## Rh(OAc)2⁺ + OAc⁻ channel in the electron-impact ion-pair dissociation of gas-phase Rh(OAc)3
B2GP-PLYP-D3(BJ)//ωB97X-D3(BJ) results
remark: not checked against measurements; a ground state's spin is unsure
thermodynamic threshold energy at 0 K: 8.39 eV

## glassy InGaZnO4, O atom (bonded to 2 In and 1 Zn; to 2 In and 2 Zn without the defect; 2.66 Å from the defect) at an O vacancy (charge +2; the missing O was bonded to 3 In and 1 Ga; nearest metals In at 2.2 Å, Ga at 2.4 Å, In at 2.4 Å, In at 2.6 Å and Ga at 3.4 Å)
r²SCAN results
remark: not checked against measurements; a learned potential made the glass; without the cell's charged background, about 0.2 eV higher per unit of positive charge; with the core hole its sign may differ
O 1s binding energy shift in the initial-state approximation, relative to the O mean in the pristine film: -0.36 eV
initial-state O 1s core-level binding energy shift relative to the same atom in the defect-free structure: 0.20 eV

## unmodified HfO2(001) in the monoclinic phase, ordered monolayer of the sulfonic acid C8H18O3S (R-SO3H → RSO3* + H*, R = octyl, H* on a surface anion), 3.79 molecules per nm², 1 per cell
BEEF-vdW on rev-vdW-DF2 geometries results
remark: not checked against measurements
ΔE_rxn per molecule (vs uncoated surface + gas, negative if favourable): -2.65 eV

## dissociative electron ionisation of an isolated CHFI molecule giving neutral CHF, I⁺ and 2 outgoing electrons
PBE0-D3(BJ)//ωB97X-D3(BJ) results
remark: not checked against measurements
thermodynamic threshold energy at 0 K: 12.82 eV